Computed values

Within transition-state theory on rev-vdW-DF2//r2SCAN+rVV10, the reaction [C9H17N2]* + Ru(tmm)(CO)3 → [C9H17N2]Ru(tmm)(CO)2* + CO (Ru(tmm)(CO)3 = tricarbonyl(trimethylenemethane)ruthenium) at a full inhibitor layer of 1,3-diisopropylimidazol-2-ylidene (bound by IiPr + H* → C9H17N2*; 0.7 per nm²) on methylated amorphous SiO2 as a model for SiOCH, with 2.8 Si–CH3 nm⁻² and 1.4 OH nm⁻² (1.45 nm² cell, gas at 10 Pa) (remark: not checked against measurements; a higher saddle may lie on the way; a product has no bond to the surface, and might desorb; an upper limit; assumes that the by-product leaves freely; from a constrained structure, not a true saddle; one patch of a glass that a learned potential made; the final products' energy is unknown; the slab may have a lower form; with estimated vibrations) is found to have a log10 of the site-normalized net reaction rate in s⁻¹ at 150 °C, with competing channels neglected of -25.5, a log10 of the site-normalized net reaction rate in s⁻¹ at 250 °C, with competing channels neglected of -20.8 and a log10 of the site-normalized net reaction rate in s⁻¹ at 350 °C, with competing channels neglected of -17.5. The reaction N-H* + Ru(EtCp)(dmpd) → N-Ru(dmpd)* + EtCpH (Ru(EtCp)(dmpd) = (2,4-dimethylpentadienyl)(ethylcyclopentadienyl)ruthenium) at a full inhibitor layer of butanal (bound by butanal → C4H8O*; 0.9 per nm²) on amorphous Si3N4 with 4.3 NH2 and 4.3 NH per nm² (1.16 nm² cell, gas at 10 Pa) was studied in transition-state theory on HSE06-D3(BJ)//r2SCAN+rVV10 (remark: not checked against measurements; crowded by its periodic images; its edge-sharing tetrahedra may be unusually reactive; one patch of a glass that a learned potential made; the slab has a lower form; with estimated vibrations), where its log10 of the site-normalized net reaction rate in s⁻¹ at 150 °C, with competing channels neglected equals -18.4, its log10 of the site-normalized net reaction rate in s⁻¹ at 250 °C, with competing channels neglected equals -14.2 and its log10 of the site-normalized net reaction rate in s⁻¹ at 350 °C, with competing channels neglected equals -11.8. Within transition-state theory on r2SCAN+rVV10, the reaction HfCl4 → HfCl4* (between the inhibitors) at a full inhibitor layer of (dimethylamino)trimethylsilane (bound by SiMe3(NMe2) → SiC5H14N* + ½ H2; 2.2 per nm²) on clean Ru(10-10) (0.92 nm² cell, gas at 10 Pa) (remark: not checked against measurements; from a constrained structure, not a true saddle; r2SCAN+rVV10's magnetism here may be an artefact; the top may be a constrained point on the way into the layer; with estimated vibrations) is found to have a log10 of the site-normalized net reaction rate in s⁻¹ at 150 °C, with competing channels neglected of 4.0, a log10 of the site-normalized net reaction rate in s⁻¹ at 250 °C, with competing channels neglected of 3.5 and a log10 of the site-normalized net reaction rate in s⁻¹ at 350 °C, with competing channels neglected of 2.9. The reaction O-[C3H9Si]* + InCp → O-In* + [C3H9Si]C5H5 (InCp = (cyclopentadienyl)indium) at a full inhibitor layer of (dimethylamino)trimethylsilane (bound by SiMe3(NMe2) + H* → SiC3H9* + C2H7N; 2.7 per nm²) on amorphous Al2O3 with 7.2 OH/nm² (1.11 nm² cell, gas at 10 Pa) was studied in transition-state theory on r2SCAN+rVV10 (remark: not checked against measurements; an unconfirmed saddle; one patch of a glass that a learned potential made; the slab has a lower form; with estimated vibrations), where its log10 of the site-normalized net reaction rate in s⁻¹ at 150 °C, with competing channels neglected equals -22.0, its log10 of the site-normalized net reaction rate in s⁻¹ at 250 °C, with competing channels neglected equals -17.7 and its log10 of the site-normalized net reaction rate in s⁻¹ at 350 °C, with competing channels neglected equals -14.8.